DFT results

| compound | space group | case | theory | remark | result |
|---|---|---|---|---|---|
| Sc₃AgZn₈ intermetallic | P3m1 | - | PET-OMat-S (machine-learned potential) | - | bulk modulus 79 GPa |
| Ba₆Mg₂In intermetallic | Fmmm | (1 1 0) facet, 11.2 Å slab | r2SCAN+SOC | - | workfunction 2.40 eV |
| InTa₄C₂As | P-6m2 | substitutional silicon impurity at the arsenic site, sublattice concentration 1/4 | PET-OMAD-S (machine-learned potential) | - | substitution energy 0.28 eV |
| Sb₃Te₂ | R-3m | substitutional phosphorus impurity at the tellurium site, sublattice concentration 1/26 | DFT (r2SCAN) | - | average DOS within approximately ±0.4 eV of the Fermi level 0.503 states/eV per atom |
| (11-20)-oriented KGeO₆I surface | P312 | 10.1 Å slab | DFT-LDA | - | ionization energy 6.83 eV |
| ordered GaP₀.₆As₀.₄ | Cm | - | BEEF-vdW | doubtful: it includes the strain energy of another functional's geometry | ΔE_f -0.39 eV atom⁻¹ |
| MnAl₅ intermetallic | P2₁/m | substitutional lead impurity at the aluminum site (site 4 of 4), sublattice concentration 1/30 | DFT (PBEsol) | - | substitution energy 1.11 eV |
| (11-20)-oriented InCdSbSe surface | R3m | 6.7 Å slab | DFT (PBEsol) | - | ionization energy 5.05 eV |
| disodium trithiocarbonate | C2/c | neutral vacant carbon site, supercell of 36 atoms | hybrid DFT (HSE06) | - | calculated largest E_g near the Fermi energy 2.015 eV; calculated highest occupied to lowest unoccupied eigenvalue gap 2.015 eV |
| cobalt nickel boride (CoNiB) | Fdd2 | (0 1 0) facet, 9.2 Å slab | DFT (r2SCAN) | doubtful: it includes the strain energy of another functional's geometry | E_surf 2.54 J m-2 |
| TiAuIn₂ intermetallic | P4/mmm | substitutional silver impurity at the indium site, sublattice concentration 1/16 | DFT (PBEsol) | - | average DOS within approximately ±0.4 eV of the Fermi level 0.585 states/eV per atom |
| ilmenite-type calcium metastannate | - | substitutional niobium impurity at the tin site, sublattice concentration 1/8 | r2SCAN+rVV10 | - | total spin magnetic moment of the cell 1 μ_B; maximum local spin moment 0.478 μ_B |